Simulation summary

crystal	symmetry	theory	result
C10H11BrClNO3	P2_1	r2SCAN+rVV10	H–O nearest-neighbor distance 0.98 Å; C–H nearest-neighbor distance 1.08 Å; C–N nearest-neighbor distance 1.32 Å; NN C–C separation 1.39 Å; C–O nearest-neighbor distance 1.42 Å; C–Cl nearest-neighbor distance 1.74 Å
TaNb2Sb	P42/mmc	r²SCAN	NN Nb–Nb separation 2.63 Å; NN Ta–Ta separation 2.65 Å; Nb–Sb nearest-neighbor distance 2.95 Å
Eu2CrSnO6	Fm-3m	r2SCAN+U	Cr–O nearest-neighbor distance 1.94 Å; Sn–O nearest-neighbor distance 2.01 Å; Eu–O nearest-neighbor distance 2.79 Å
Fe2PdBr8	C2/m	r2SCAN+U+rVV10	Fe–Br nearest-neighbor distance 2.29 Å; Pd–Br nearest-neighbor distance 2.47 Å
LaAu	Pnma	r²SCAN	NN Au–Au separation 3.08 Å; La–Au nearest-neighbor distance 3.14 Å
Eu3Zr(PO4)4	Cm	r²SCAN	P–O nearest-neighbor distance 1.52 Å; Zr–O nearest-neighbor distance 2.20 Å; Eu–O nearest-neighbor distance 2.36 Å
La2ZnGa4Al3	P-4m2	r²SCAN	Ga–Al nearest-neighbor distance 2.50 Å; Zn–Ga nearest-neighbor distance 2.60 Å; La–Al nearest-neighbor distance 3.35 Å
Hf3Zr3RhBi2	P-62m	r²SCAN	Hf–Rh nearest-neighbor distance 2.65 Å; Zr–Bi nearest-neighbor distance 3.04 Å
Rb3TaH8	C2/c	r²SCAN	Ta–H nearest-neighbor distance 1.83 Å; Rb–H nearest-neighbor distance 2.77 Å
Sc2Cu5Al5	Pmmm	r²SCAN	Cu–Al nearest-neighbor distance 2.44 Å; NN Cu–Cu separation 2.47 Å; Sc–Cu nearest-neighbor distance 2.90 Å
VFePdPt	I-4m2	r²SCAN	Fe–Pt nearest-neighbor distance 2.69 Å; V–Pd nearest-neighbor distance 2.69 Å
MgNiCoF6	P-31c	r2SCAN+U	Mg–F nearest-neighbor distance 1.98 Å; Ni–F nearest-neighbor distance 2.03 Å; Co–F nearest-neighbor distance 2.04 Å
Ba2CaCuCr2F14	C2/c	r2SCAN+U	Cu–F nearest-neighbor distance 1.87 Å; Cr–F nearest-neighbor distance 1.89 Å; Ca–F nearest-neighbor distance 2.26 Å; Ba–F nearest-neighbor distance 2.66 Å
Ba8P5Se	I-4	r2SCAN+rVV10	Ba–P nearest-neighbor distance 3.21 Å; Ba–Se nearest-neighbor distance 3.28 Å
Hf3Pd4Si4	Immm	r²SCAN	Pd–Si nearest-neighbor distance 2.38 Å; Hf–Si nearest-neighbor distance 2.79 Å
Ba5In2Al2IrO13Cl	P6_3/mmc	r²SCAN	Al–O nearest-neighbor distance 1.72 Å; Ir–O nearest-neighbor distance 1.98 Å; In–O nearest-neighbor distance 2.07 Å; Ba–O nearest-neighbor distance 2.78 Å; Ba–Cl nearest-neighbor distance 3.01 Å
Ag3CuF7	Cc	r2SCAN+U	Cu–F nearest-neighbor distance 1.90 Å; Ag–F nearest-neighbor distance 2.08 Å
FrPH4	Cmcm	r²SCAN	NN H–H separation 0.75 Å; P–H nearest-neighbor distance 1.43 Å; Fr–H nearest-neighbor distance 3.19 Å
SrCaPd5As2	P4/mmm	r²SCAN	Pd–As nearest-neighbor distance 2.45 Å; Ca–Pd nearest-neighbor distance 2.90 Å; NN Pd–Pd separation 2.90 Å; Sr–Pd nearest-neighbor distance 3.30 Å
KNa3Th2Te6	C2/m	r2SCAN+rVV10	Th–Te nearest-neighbor distance 2.98 Å; Na–Te nearest-neighbor distance 3.15 Å; K–Te nearest-neighbor distance 3.39 Å
Ba2AuSb2	C2/m	r2SCAN+rVV10	Au–Sb nearest-neighbor distance 2.73 Å; Ba–Sb nearest-neighbor distance 3.49 Å
MgPtGa3	I4mm	r²SCAN	Pt–Ga nearest-neighbor distance 2.46 Å; Mg–Pt nearest-neighbor distance 2.83 Å
K3Sc3TcO8	R-3m	r²SCAN	Tc–O nearest-neighbor distance 2.05 Å; Sc–O nearest-neighbor distance 2.12 Å; K–O nearest-neighbor distance 2.71 Å
K2ZnBr3Cl	P2_1/m	r2SCAN+rVV10	Zn–Cl nearest-neighbor distance 2.24 Å; Zn–Br nearest-neighbor distance 2.40 Å; K–Cl nearest-neighbor distance 3.10 Å